Computed values

Si0.5Ge0.5(100)-(2×1), with one H on each dimer atom versus amorphous SiO2 with 4.1 OH per nm², initial uptake of tricarbonyl(trimethylenemethane)ruthenium with no inhibitor, precursor at 10 Pa by transition-state theory on rev-vdW-DF2//r2SCAN+rVV10 (no better than guessing on published processes) (remark: this method missed its lab check on sticking probabilities; first steps on ideal surfaces, not a film's selectivity; one patch of a glass that a learned potential made; the limits are for a further step that takes 1 s or no time; the reference surface relaxed to a lower form; the slab has a lower form; this approach missed its lab check on selectivity; uptake on H-terminated SiGe is rough) -> low end of the range for log10 of the rate of uptake on H-capped SiGe normalised to that on SiO<sub>2</sub> at 250 °C -5.8, low end of the range for log10 of the rate of uptake on H-capped SiGe normalised to that on SiO<sub>2</sub> at 350 °C -4.6, upper bound of the log10 uptake rate on hydrogen-terminated SiGe relative to SiO<sub>2</sub> at 250 °C -3.4, upper bound of the log10 uptake rate on hydrogen-terminated SiGe relative to SiO<sub>2</sub> at 350 °C -0.6